Relaxed structures from a DFT study of interstitial H near the interface of Si3N4 on GaN(1-100)

They can include metastable forms and reference structures, such as a clean host or a free molecule. Learned potentials proposed many of the starting structures, and made any amorphous part.

A periodic cell (Ga80H19N150Si50, charge +1), relaxed in r2SCAN:
299
Lattice="12.7344 0 0 0 10.3688 0 -0.7444 -0.0573 24.4299" pbc="T T T"
Ga 7.831 2.577 0.447
Ga 4.706 2.448 0.461
N 4.589 4.501 0.534
Ga 11.04 2.489 0.584
Ga 1.496 2.523 0.672
N 1.321 4.577 0.738
N 7.728 4.635 0.688
N 1.443 9.617 0.667
N 10.952 9.711 0.74
N 10.873 4.462 0.808
N 4.734 9.708 0.826
Ga 1.302 7.692 0.942
Ga 4.562 7.771 0.923
Ga 7.734 7.741 0.967
Ga 10.908 7.744 0.951
N 7.787 9.655 0.961
N 9.387 1.954 1.527
N 3.13 1.947 1.603
N 12.605 1.933 1.619
N 6.287 2.005 1.562
Ga 2.979 5.142 1.607
Ga 12.598 10.353 1.608
Ga 9.389 0.013 1.732
Ga 6.131 5.132 1.69
Ga 12.485 5.159 1.75
Ga 3.049 10.357 1.656
Ga 6.234 0.065 1.766
Ga 9.314 5.155 1.758
N 2.951 7.093 1.757
N 6.133 7.073 1.794
N 9.31 7.1 1.844
N 12.454 7.108 1.895
Ga 9.368 2.561 3.447
Ga 3.049 2.568 3.462
Ga 6.209 2.576 3.455
Ga 12.56 2.553 3.483
N 2.995 4.52 3.457
N 6.153 4.518 3.503
N 3.002 9.708 3.481
N 9.38 9.722 3.547
N 12.559 9.723 3.475
N 9.327 4.505 3.551
N 12.519 4.501 3.553
Ga 2.965 7.746 3.58
Ga 6.154 7.76 3.605
Ga 9.336 7.762 3.641
N 6.187 9.722 3.558
Ga 12.508 7.769 3.662
N 1.438 1.937 4.394
N 4.623 1.937 4.409
N 7.786 1.938 4.403
N 10.957 1.933 4.402
Ga 1.401 5.148 4.435
Ga 4.562 5.16 4.44
Ga 1.411 10.355 4.417
Ga 4.581 10.356 4.444
Ga 10.98 10.355 4.444
Ga 7.781 -0.01 4.463
Ga 10.929 5.149 4.483
Ga 7.738 5.16 4.469
N 1.389 7.104 4.498
N 4.558 7.114 4.484
N 7.733 7.111 4.51
N 10.914 7.103 4.537
N 1.396 9.702 6.249
Ga 1.409 2.563 6.259
Ga 4.593 2.573 6.268
Ga 7.766 2.568 6.271
Ga 10.948 2.556 6.273
N 1.399 4.513 6.273
N 4.57 4.524 6.272
N 7.736 4.516 6.29
N 10.923 4.505 6.307
Ga 1.385 7.745 6.322
Ga 4.561 7.756 6.319
Ga 7.735 7.752 6.337
N 4.563 9.711 6.266
N 7.765 9.706 6.274
N 10.963 9.699 6.273
Ga 10.916 7.742 6.354
Ga 6.165 -0.013 7.168
N -0.182 1.918 7.192
N 2.998 1.934 7.193
N 6.175 1.941 7.209
N 9.356 1.922 7.196
Ga -0.202 5.136 7.206
Ga 9.322 5.142 7.233
Ga 2.985 5.156 7.216
Ga 6.152 5.161 7.227
N -0.211 7.091 7.219
N 2.975 7.108 7.225
N 6.144 7.114 7.24
N 9.314 7.094 7.244
Ga -0.181 10.333 7.199
Ga 2.972 10.348 7.189
Ga 9.362 10.338 7.179
Ga 2.993 2.581 9.042
N -0.205 4.482 9.036
Ga -0.238 7.722 9.047
N -0.178 9.677 9.029
N 2.969 9.709 9.017
N 6.158 9.722 8.975
N 9.345 9.677 8.985
Ga -0.185 2.531 9.056
Ga 9.35 2.549 9.055
Ga 6.171 2.59 9.07
N 2.992 4.528 9.056
N 6.15 4.533 9.06
N 9.296 4.496 9.065
Ga 9.287 7.724 9.078
Ga 2.963 7.754 9.051
Ga 6.138 7.768 9.075
Ga 4.575 0.029 9.876
Ga 7.759 -0.021 9.879
Ga 10.914 5.089 9.949
N 10.893 7.041 9.933
N 1.359 7.087 9.942
Ga 10.937 10.283 9.912
N 1.425 1.903 9.991
N 7.766 1.94 10
N 10.952 1.869 9.969
N 4.564 1.987 10.013
Ga 1.382 5.128 9.962
Ga 4.582 5.172 10.017
Ga 7.713 5.152 10.043
N 4.542 7.123 9.985
N 7.696 7.102 10.037
Ga 1.401 10.318 9.996
N 7.752 9.68 11.645
N 4.615 9.774 11.648
Ga 1.291 7.729 11.746
N 10.942 9.576 11.69
Ga 10.971 2.448 11.825
Ga 1.454 2.518 11.834
N 10.896 4.391 11.751
N 1.4 4.462 11.781
Ga 10.824 7.636 11.756
Ga 4.483 7.817 11.785
Ga 7.796 2.59 11.862
Ga 4.564 2.667 11.876
N 7.652 4.543 11.903
N 4.602 4.615 11.883
Ga 7.642 7.757 11.894
N 1.426 9.685 11.855
Ga 6.223 0.046 12.555
N -0.31 6.951 12.623
Ga 9.356 10.137 12.623
N 6.171 1.967 12.657
Ga -0.24 4.953 12.704
N 2.846 7.101 12.712
N 9.379 1.725 12.791
N -0.101 1.843 12.75
Ga 9.327 4.954 12.781
Ga 2.932 5.165 12.758
N 9.259 6.936 12.763
Ga -0.236 10.237 12.754
Ga 3.131 10.33 12.76
N 5.993 7.366 12.943
N 3.027 1.92 12.976
Ga 6.113 5.295 13.03
H 6.165 2.147 13.663
H 11.936 9.9 14.138
Si 2.647 7.993 14.23
N 3.825 9.174 14.15
N 8.956 9.196 14.214
N -0.315 4.035 14.347
Si -0.315 7.411 14.287
N 9.284 3.876 14.364
N 3.141 4.334 14.405
Si 9.262 7.537 14.439
Si 5.436 8.559 14.361
N 6.361 9.969 14.387
Si 9.574 2.186 14.508
Si -0.116 2.374 14.456
Si 2.894 2.647 14.642
N 1.028 8.459 14.606
N 5.995 4.985 14.98
N 10.865 7.496 14.956
N 11.157 1.778 15.133
Si 7.871 10.034 15.196
N 1.388 2.132 15.398
N 0.278 6.284 15.412
Si 4.448 4.413 15.506
N 8.397 6.318 15.494
H 11.162 0.856 15.556
N 8.574 1.224 15.635
N 2.841 7.181 15.706
N 4.25 2.642 15.808
Si 9.161 4.681 15.843
Si -0.363 4.819 15.842
N 5.55 7.574 15.762
H 10.923 7.264 15.939
Si 6.727 6.288 16.008
Si 1.234 7.462 16.093
H 7.313 3.5 16.395
N 10.765 4.852 16.497
N 7.686 9.032 16.562
Si 4.162 7.122 16.692
H 6.708 8.78 16.677
N 2.18 0.108 16.938
N 8.218 3.563 16.865
N 4.211 5.368 16.952
Si 1.589 1.765 17.145
H 1.595 4.86 17.084
N 0.653 4.506 17.227
Si 8.629 1.894 17.29
Si 4.392 2.225 17.471
N 0.712 8.033 17.561
H 9.881 9.738 17.658
N 6.542 6.234 17.888
Si 0.969 9.727 17.868
N 11.982 9.975 17.928
Si 8.496 9.455 17.979
N 4.727 0.583 18.056
Si 10.829 5.355 18.097
N 3.792 8.095 18.104
Si 3.352 9.838 18.142
N 2.827 2.521 18.153
N 5.586 3.28 18.238
Si 5.283 5.063 18.228
N 7.713 0.67 18.308
N 0.218 2.022 18.276
N 10.078 2.135 18.273
N 10.818 7.05 18.283
Si 11.988 8.235 18.437
Si 11.482 1.082 18.703
Si 0.373 3.725 18.726
H 2.167 6.237 18.779
N 9.3 5.111 18.948
Si 6.181 0.283 19.014
N 8.395 8.061 19.027
N 11.573 4.263 19.223
Si 6.78 7.483 19.175
N 1.981 9.818 19.284
Si 9.972 3.528 19.402
Si 9.486 6.806 19.399
Si 3.28 6.964 19.378
N 6.024 9.007 19.398
N 4.56 5.753 19.645
H 7.544 4.335 19.846
H 5.116 8.891 19.834
Si 5.807 2.785 19.904
Si 2.766 2.866 19.878
N 1.579 4.161 19.946
N -0.301 8.366 20.071
N 11.044 0.519 20.36
N 6.024 1.182 20.497
N 4.329 3.237 20.554
N 7.005 3.835 20.561
Si 1.33 8.892 20.559
N 2.697 7.784 20.802
H -0.544 3.454 20.914
N 6.549 7.064 20.85
N 2.164 1.761 21.029
N 9.514 2.857 20.951
N 9.911 6.774 21.03
Si 4.734 4.806 21.099
H 6.87 6.151 21.145
H 10.617 6.055 21.2
Si 11.675 9.486 21.157
N -0.516 2.58 21.418
H 2.901 1.228 21.474
Si 1.755 4.962 21.5
Si 10.739 1.79 21.561
Si 8.069 3.225 21.85
N 3.351 5.208 21.924
N 0.468 9.616 21.931
Si 1.006 2.312 22.154
Si 6.5 8.159 22.174
Si 5.853 1.047 22.262
N 10.447 9.161 22.338
N 1.157 6.36 22.412
Si 9.64 7.665 22.434
H 11.632 3.833 22.479
Si 2.59 7.458 22.506
N 5.591 9.576 22.558
N 1.274 3.889 22.717
N 5.613 4.911 22.679
N 7.112 2.125 22.879
N 8.516 4.581 22.863
N 11.504 4.759 22.898
N 8.041 8.135 22.893
N 2.624 9.205 23.068
N 4.424 1.279 23.297
N 10.467 1.465 23.253
Si 4.1 5.324 23.447
Si 1.142 10.06 23.414
H 8.429 0.023 23.459
Si 0.364 5.151 23.475
Si 7.067 5.26 23.495
N 7.049 7.087 23.54
Si 4.107 9.955 23.507
Si 9.879 10.261 23.529
N 1.016 1.373 23.56
Si 10.031 5.104 23.628
N 3.813 6.987 23.637
N 10.065 6.767 23.779
H 0.05 6.841 24.113
H 7.065 9.835 24.4

A periodic cell (Ga80H19N150Si50, charge -1), relaxed in r2SCAN:
299
Lattice="12.7344 0 0 0 10.3688 0 -0.7444 -0.0573 24.4299" pbc="T T T"
H 7.711 9.849 0.065
Ga 7.81 2.558 0.441
Ga 4.688 2.406 0.451
Ga 10.954 2.435 0.488
N 4.553 4.452 0.528
N 1.43 9.601 0.625
Ga 1.46 2.513 0.665
N 10.829 4.46 0.75
N 1.29 4.561 0.705
N 7.687 4.581 0.7
N 10.878 9.65 0.731
Ga 1.27 7.681 0.919
Ga 4.55 7.733 0.933
Ga 10.847 7.725 0.925
N 4.722 9.674 0.858
Ga 7.706 7.667 0.972
N 7.727 9.579 1.049
Ga 12.524 10.318 1.507
N 3.097 1.917 1.605
N 12.546 1.911 1.565
N 6.258 1.966 1.578
N 9.354 1.958 1.561
Ga 2.947 5.121 1.577
Ga 3.024 10.326 1.64
Ga 9.354 0.002 1.676
Ga 6.1 5.097 1.686
Ga 9.28 5.113 1.739
Ga 12.437 5.13 1.699
Ga 6.203 0.029 1.811
N 6.086 7.027 1.848
N 2.909 7.072 1.759
N 9.287 7.045 1.876
N 12.421 7.078 1.86
Ga 3.021 2.547 3.445
Ga 9.344 2.542 3.439
Ga 12.518 2.525 3.43
N 2.967 4.501 3.446
N 12.53 9.708 3.435
Ga 6.185 2.551 3.451
N 6.125 4.489 3.517
N 12.487 4.477 3.523
N 2.973 9.686 3.482
N 9.35 9.707 3.549
N 9.303 4.483 3.558
Ga 2.933 7.723 3.571
Ga 6.123 7.736 3.62
Ga 9.309 7.749 3.632
Ga 12.475 7.753 3.62
N 6.152 9.697 3.61
N 1.4 1.922 4.375
N 4.59 1.919 4.415
N 7.761 1.919 4.416
N 10.937 1.914 4.401
Ga 1.366 5.13 4.402
Ga 4.532 5.142 4.428
Ga 1.37 10.338 4.382
Ga 4.543 10.338 4.449
Ga 10.954 10.333 4.411
Ga 7.715 5.143 4.458
Ga 10.905 5.134 4.459
N 1.35 7.086 4.489
N 4.517 7.094 4.502
N 7.709 7.093 4.528
N 10.897 7.088 4.535
Ga 7.767 10.338 4.463
Ga 1.383 2.55 6.232
N 1.373 9.693 6.236
Ga 10.932 2.544 6.253
Ga 4.571 2.562 6.259
Ga 7.747 2.556 6.263
N 1.377 4.503 6.259
N 4.548 4.512 6.275
N 7.718 4.504 6.294
N 10.908 4.494 6.3
Ga 1.359 7.734 6.303
Ga 4.535 7.744 6.319
Ga 7.718 7.741 6.336
Ga 10.901 7.733 6.339
N 4.537 9.699 6.281
N 7.748 9.694 6.289
N 10.947 9.689 6.266
N -0.2 1.91 7.19
N 2.971 1.927 7.188
N 6.154 1.932 7.212
N 9.342 1.915 7.197
Ga -0.219 5.127 7.192
Ga 2.961 5.147 7.202
Ga 9.309 5.133 7.221
Ga 6.134 5.152 7.219
N 2.945 7.099 7.227
N 6.123 7.106 7.246
N 9.302 7.086 7.247
N 12.505 7.083 7.221
Ga -0.2 10.325 7.185
Ga 2.944 10.34 7.18
Ga 6.146 10.347 7.163
Ga 9.35 10.329 7.169
Ga -0.196 2.528 9.045
Ga 9.341 2.545 9.046
Ga 2.978 2.577 9.03
N -0.214 4.479 9.033
Ga -0.248 7.718 9.04
Ga 2.947 7.75 9.045
N -0.187 9.674 9.027
N 2.954 9.705 9.015
N 6.147 9.718 8.978
N 9.339 9.674 8.985
Ga 6.16 2.586 9.063
N 2.98 4.525 9.053
N 6.14 4.529 9.061
N 9.288 4.493 9.065
Ga 9.28 7.719 9.073
Ga 6.128 7.763 9.072
Ga 4.562 0.027 9.869
Ga 7.752 -0.024 9.872
Ga 10.906 5.088 9.945
N 10.886 7.04 9.938
N 1.346 7.086 9.946
Ga 10.93 10.283 9.908
N 1.414 1.903 9.99
N 7.757 1.939 9.998
N 10.944 1.869 9.969
N 4.551 1.986 10.008
Ga 1.373 5.127 9.959
Ga 7.705 5.149 10.04
Ga 4.572 5.17 10.012
N 4.529 7.122 9.982
N 7.689 7.1 10.038
Ga 1.39 10.317 9.992
N 7.753 9.68 11.641
N 4.61 9.775 11.642
Ga 1.29 7.73 11.748
N 10.941 9.58 11.69
Ga 1.453 2.519 11.832
Ga 10.97 2.452 11.824
N 10.896 4.394 11.75
N 1.401 4.464 11.782
Ga 10.826 7.638 11.758
Ga 4.482 7.817 11.781
Ga 7.795 2.592 11.859
Ga 4.561 2.669 11.869
N 7.654 4.544 11.903
N 4.604 4.616 11.881
Ga 7.645 7.756 11.893
N 1.425 9.687 11.855
Ga 6.22 0.046 12.546
N 6.169 1.968 12.649
N -0.309 6.956 12.629
Ga 9.354 10.141 12.623
N -0.101 1.847 12.748
Ga -0.241 4.957 12.706
N 2.848 7.1 12.705
N 9.379 1.73 12.79
Ga 9.328 4.956 12.786
Ga 2.936 5.166 12.762
N 9.265 6.939 12.766
Ga -0.235 10.242 12.754
Ga 3.131 10.331 12.763
N 5.996 7.368 12.934
N 3.029 1.924 12.973
Ga 6.116 5.298 13.043
H 6.16 2.146 13.656
N 3.833 9.169 14.143
H 11.952 9.896 14.14
Si 2.66 7.985 14.23
N 8.954 9.199 14.211
N -0.315 4.04 14.345
Si -0.303 7.417 14.296
N 9.292 3.881 14.367
N 3.158 4.343 14.411
Si 9.271 7.542 14.445
Si 5.445 8.558 14.361
N 6.362 9.974 14.374
Si 9.575 2.19 14.511
Si -0.108 2.379 14.458
Si 2.906 2.656 14.646
N 1.046 8.454 14.609
N 6.014 4.995 14.987
N 10.877 7.515 14.96
N 11.163 1.779 15.125
Si 7.869 10.044 15.192
N 1.397 2.139 15.389
N 0.287 6.284 15.411
Si 4.469 4.418 15.519
N 8.416 6.324 15.491
H 11.168 0.872 15.577
N 8.576 1.232 15.628
N 2.864 7.152 15.691
N 4.268 2.646 15.798
Si -0.36 4.822 15.847
N 5.562 7.572 15.752
Si 9.175 4.684 15.853
Si 6.754 6.307 16.037
H 10.934 7.312 15.952
Si 1.261 7.447 16.098
H 7.322 3.515 16.44
N 10.774 4.859 16.502
N 7.68 9.045 16.552
Si 4.182 7.113 16.693
H 6.702 8.816 16.7
N 2.217 0.106 16.895
N 8.244 3.564 16.875
N 4.248 5.366 16.974
Si 1.611 1.754 17.141
H 1.599 4.853 17.09
N 0.655 4.499 17.219
Si 8.648 1.889 17.305
Si 4.42 2.23 17.467
N 0.772 8.022 17.568
H 9.898 9.761 17.579
N 6.593 6.248 17.89
Si 1.022 9.722 17.851
N 12.031 9.959 17.929
N 4.776 0.587 18.02
Si 8.526 9.462 17.958
N 2.847 2.515 18.136
Si 10.848 5.36 18.111
N 3.827 8.094 18.079
Si 3.414 9.838 18.105
N 5.617 3.281 18.226
Si 5.351 5.08 18.244
N 7.734 0.666 18.304
N 0.234 2.009 18.264
N 10.101 2.129 18.27
N 10.884 7.053 18.284
Si 12.059 8.227 18.476
Si 11.499 1.057 18.716
Si 0.373 3.711 18.719
H 2.29 6.212 18.838
Si 6.203 0.267 19.027
N 9.326 5.141 18.965
N 8.45 8.07 18.969
N 11.581 4.25 19.218
N 2.066 9.844 19.238
Si 6.85 7.495 19.271
Si 9.973 3.534 19.411
Si 9.538 6.845 19.407
Si 3.385 6.993 19.408
N 6.035 8.995 19.398
N 4.709 5.825 19.687
Si 5.809 2.768 19.902
Si 2.765 2.881 19.862
N 1.575 4.168 19.911
H 7.526 4.345 19.857
N -0.186 8.38 20.087
H 5.318 8.92 20.116
N 11.052 0.479 20.354
N 6.011 1.166 20.5
N 4.324 3.258 20.497
Si 1.446 8.933 20.526
N 6.984 3.834 20.558
N 2.792 7.827 20.808
N 9.484 2.855 20.933
N 2.155 1.805 21.023
H -0.608 3.439 20.959
N 10.01 6.891 21.012
N 6.818 7.16 20.976
Si 4.759 4.794 21.107
H 6.963 6.2 21.249
H 10.729 6.192 21.209
Si 11.818 9.517 21.206
N -0.573 2.557 21.45
H 2.869 1.234 21.459
Si 1.736 4.979 21.466
Si 10.679 1.744 21.556
N 0.661 9.767 21.823
Si 8.043 3.24 21.865
N 3.336 5.202 21.877
Si 0.973 2.321 22.146
Si 5.891 0.997 22.294
N 1.141 6.388 22.354
Si 9.78 7.862 22.38
Si 6.904 8.218 22.413
H 11.554 3.884 22.488
Si 2.599 7.454 22.505
N 8.454 8.956 22.518
N 10.883 9.152 22.555
N 1.216 3.917 22.672
N 5.566 4.831 22.676
N 5.716 9.564 22.656
N 7.094 2.136 22.872
N 8.443 4.608 22.853
N 11.447 4.83 22.865
N 2.673 9.179 23.104
N 10.284 1.378 23.183
N 4.426 1.244 23.301
Si 0.322 5.189 23.435
Si 4.063 5.279 23.429
Si 1.197 10.074 23.388
Si 9.591 10.13 23.432
Si 6.98 5.311 23.523
Si 4.177 9.908 23.528
N 1.025 1.389 23.559
Si 9.946 5.168 23.578
N 6.854 7.003 23.65
N 9.902 6.83 23.723
N 3.72 6.91 23.681
H 8.363 0.388 24.038
H 0.017 6.792 24.1

A periodic cell (Ga80H19N150Si50, charge -1), relaxed in r2SCAN:
299
Lattice="12.7344 0 0 0 10.3688 0 -0.7444 -0.0573 24.4299" pbc="T T T"
Ga 4.666 2.414 0.453
Ga 10.938 2.441 0.528
Ga 7.779 2.567 0.458
N 4.532 4.461 0.518
N 1.41 9.594 0.588
Ga 1.451 2.52 0.669
N 10.81 4.464 0.738
N 1.269 4.572 0.692
N 7.68 4.612 0.692
N 10.829 9.682 0.673
N 4.738 9.688 0.835
Ga 1.247 7.685 0.908
Ga 10.819 7.725 0.934
Ga 4.521 7.751 0.937
Ga 7.706 7.744 1.024
N 7.765 9.663 0.966
N 12.531 1.913 1.548
N 9.333 1.951 1.529
Ga 12.534 10.33 1.528
N 3.085 1.923 1.59
N 6.241 1.989 1.564
Ga 2.925 5.118 1.591
Ga 3.017 10.336 1.643
Ga 9.355 0.019 1.743
Ga 6.078 5.117 1.697
Ga 12.428 5.133 1.709
N 2.891 7.076 1.723
Ga 6.21 0.057 1.804
Ga 9.271 5.127 1.755
N 6.089 7.062 1.819
N 12.391 7.095 1.839
N 9.263 7.071 1.869
Ga 12.512 2.528 3.443
N 2.956 4.501 3.439
N 12.515 9.705 3.414
Ga 3.008 2.547 3.451
Ga 9.329 2.545 3.454
Ga 6.169 2.56 3.461
N 6.116 4.5 3.506
N 9.292 4.486 3.548
N 12.476 4.48 3.513
N 2.969 9.683 3.463
N 9.346 9.704 3.545
Ga 2.92 7.724 3.564
Ga 6.111 7.742 3.627
Ga 12.463 7.753 3.623
N 6.159 9.701 3.58
Ga 9.299 7.746 3.659
N 1.39 1.918 4.367
N 4.581 1.919 4.406
N 7.75 1.922 4.408
N 10.926 1.915 4.391
Ga 1.357 5.125 4.413
Ga 4.519 5.141 4.435
Ga 1.366 10.336 4.381
Ga 4.54 10.339 4.443
Ga 10.954 10.338 4.427
Ga 7.703 5.142 4.471
Ga 10.899 5.129 4.471
N 1.339 7.083 4.47
N 4.507 7.093 4.482
N 7.697 7.092 4.521
N 10.887 7.084 4.527
Ga 7.754 10.345 4.474
Ga 1.377 2.546 6.238
N 1.367 9.687 6.225
Ga 10.926 2.541 6.263
Ga 4.562 2.558 6.263
Ga 7.739 2.555 6.273
N 1.37 4.498 6.258
N 4.542 4.509 6.271
N 7.712 4.502 6.295
N 10.9 4.49 6.3
Ga 1.352 7.73 6.299
Ga 4.528 7.741 6.315
Ga 7.709 7.738 6.343
Ga 10.896 7.729 6.344
N 4.536 9.695 6.267
N 7.743 9.691 6.283
N 10.942 9.684 6.262
N -0.206 1.904 7.189
N 2.966 1.921 7.187
N 6.147 1.928 7.211
N 9.335 1.91 7.197
Ga 2.954 5.142 7.204
Ga 6.125 5.148 7.222
Ga 9.302 5.13 7.227
Ga 12.51 5.122 7.197
N 2.939 7.095 7.218
N 6.114 7.101 7.241
N 9.295 7.082 7.244
N 12.5 7.077 7.216
Ga -0.202 10.321 7.186
Ga 2.94 10.336 7.175
Ga 6.138 10.345 7.164
Ga 9.345 10.327 7.173
Ga -0.199 2.523 9.046
Ga 9.336 2.542 9.049
Ga 2.974 2.573 9.032
N -0.219 4.474 9.036
Ga -0.251 7.715 9.037
Ga 2.942 7.746 9.039
N -0.189 9.668 9.026
N 2.951 9.7 9.011
N 6.143 9.713 8.977
N 9.336 9.669 8.986
Ga 6.153 2.582 9.064
N 2.976 4.521 9.055
N 6.136 4.525 9.064
N 9.283 4.489 9.069
Ga 9.276 7.716 9.074
Ga 6.123 7.759 9.069
Ga 4.557 0.026 9.865
Ga 10.902 5.085 9.944
N 10.882 7.037 9.938
N 1.343 7.081 9.944
Ga 7.747 10.343 9.867
Ga 10.929 10.28 9.903
N 1.412 1.899 9.995
N 7.752 1.935 10.001
N 10.94 1.865 9.972
N 4.546 1.983 10.013
Ga 1.369 5.123 9.957
Ga 7.7 5.147 10.038
Ga 4.566 5.167 10.011
N 4.524 7.118 9.981
N 7.683 7.097 10.039
Ga 1.389 10.315 9.988
N 7.75 9.679 11.64
N 4.607 9.775 11.643
Ga 1.289 7.731 11.739
N 10.941 9.58 11.69
Ga 1.455 2.519 11.829
Ga 10.968 2.451 11.818
N 10.894 4.394 11.755
N 1.399 4.465 11.788
Ga 10.826 7.639 11.752
Ga 4.481 7.817 11.771
Ga 7.791 2.593 11.852
Ga 4.557 2.67 11.865
N 7.651 4.545 11.909
N 4.602 4.618 11.888
Ga 7.641 7.755 11.886
N 1.425 9.687 11.859
Ga 6.218 0.051 12.536
N -0.309 6.96 12.636
Ga 9.352 10.142 12.611
N 6.166 1.971 12.652
Ga -0.243 4.959 12.699
N 2.846 7.103 12.706
Ga -0.237 10.243 12.743
N 9.377 1.729 12.794
N -0.1 1.847 12.753
Ga 9.326 4.957 12.778
Ga 2.935 5.167 12.758
N 9.264 6.94 12.77
Ga 3.129 10.334 12.761
N 5.99 7.374 12.941
N 3.028 1.926 12.988
Ga 6.116 5.298 13.031
H 6.158 2.148 13.658
H 11.966 9.891 14.137
Si 2.665 7.989 14.222
N 3.835 9.175 14.155
N 8.966 9.206 14.212
N -0.313 4.04 14.347
Si -0.304 7.423 14.296
Si 5.449 8.559 14.348
N 9.294 3.883 14.37
N 3.154 4.353 14.42
Si 9.277 7.548 14.437
N 6.364 9.977 14.37
Si 9.578 2.192 14.502
Si -0.112 2.379 14.452
Si 2.905 2.663 14.64
N 1.052 8.453 14.62
N 6.017 4.997 14.996
N 10.878 7.518 14.969
N 11.162 1.781 15.133
Si 7.87 10.046 15.177
N 1.395 2.15 15.398
N 0.281 6.287 15.421
H 11.166 0.849 15.532
Si 4.469 4.426 15.518
N 8.424 6.327 15.499
N 8.575 1.235 15.626
N 2.874 7.147 15.684
N 4.268 2.654 15.8
Si 9.178 4.686 15.848
Si -0.36 4.821 15.839
N 5.575 7.579 15.754
Si 6.76 6.307 16.019
H 10.933 7.291 15.954
Si 1.272 7.441 16.085
H 7.325 3.522 16.454
N 10.777 4.849 16.508
N 7.684 9.053 16.544
Si 4.192 7.119 16.68
H 6.71 8.798 16.679
N 2.23 0.111 16.888
N 8.249 3.567 16.886
N 4.257 5.376 16.985
Si 1.615 1.759 17.131
H 1.585 4.87 17.105
N 0.644 4.508 17.23
Si 8.651 1.89 17.285
Si 4.42 2.24 17.458
N 0.802 8.017 17.567
H 9.91 9.77 17.564
Si 1.042 9.719 17.84
N 6.612 6.257 17.896
Si 8.535 9.472 17.934
N 12.049 9.947 17.931
N 4.786 0.597 18.014
N 2.847 2.518 18.139
Si 10.867 5.346 18.11
N 3.849 8.101 18.075
Si 3.43 9.845 18.088
N 5.62 3.292 18.22
Si 5.367 5.093 18.241
N 7.747 0.671 18.304
N 0.236 2.005 18.269
N 10.104 2.118 18.266
N 10.906 7.041 18.289
Si 12.087 8.212 18.458
Si 11.503 1.048 18.695
Si 0.37 3.708 18.719
H 2.319 6.206 18.846
Si 6.214 0.277 19.009
N 9.333 5.137 18.961
N 8.465 8.082 18.955
N 11.576 4.23 19.235
Si 6.863 7.505 19.246
N 2.09 9.849 19.231
Si 9.964 3.523 19.392
Si 9.541 6.842 19.371
Si 3.413 6.999 19.398
N 6.053 9.006 19.402
N 4.749 5.847 19.702
Si 5.799 2.775 19.881
Si 2.755 2.891 19.857
N 1.57 4.183 19.909
H 7.507 4.363 19.869
N -0.145 8.354 20.071
H 5.288 8.922 20.066
N 11.041 0.442 20.347
N 6.019 1.181 20.485
N 4.319 3.259 20.491
Si 1.485 8.929 20.511
N 6.958 3.85 20.564
N 2.83 7.832 20.805
N 9.449 2.831 20.911
N 2.108 1.831 21.01
H 12.054 3.37 20.954
N 9.972 6.878 20.993
N 6.882 7.223 20.984
Si 4.767 4.792 21.101
H 10.668 6.157 21.208
Si 11.872 9.494 21.158
H 7.067 6.278 21.288
H 2.776 1.182 21.406
Si 10.614 1.699 21.535
N -0.65 2.536 21.529
Si 1.731 4.987 21.466
Si 8.022 3.225 21.845
N 0.691 9.779 21.796
N 3.337 5.178 21.877
Si 0.936 2.332 22.152
Si 5.873 1.031 22.269
Si 6.954 8.35 22.339
N 1.184 6.408 22.38
Si 9.778 7.816 22.367
H 11.534 3.947 22.453
Si 2.635 7.468 22.5
N 10.979 9.032 22.526
N 8.513 9.027 22.608
N 5.736 9.597 22.627
N 1.169 3.936 22.653
N 5.566 4.851 22.681
N 8.435 4.615 22.819
N 11.428 4.895 22.836
N 7.11 2.112 22.875
N 2.686 9.18 23.096
N 10.13 1.306 23.16
N 4.42 1.259 23.271
Si 0.308 5.223 23.442
Si 4.037 5.254 23.431
Si 9.847 10.017 23.382
Si 1.202 10.079 23.377
Si 6.988 5.254 23.518
Si 4.176 9.934 23.521
N 1.006 1.39 23.552
Si 9.932 5.162 23.582
N 3.822 6.933 23.645
H 5.682 7.053 23.582
N 6.728 7.064 23.621
N 9.764 6.823 23.729
H -0.053 6.775 24.094
H 6.966 9.866 24.411
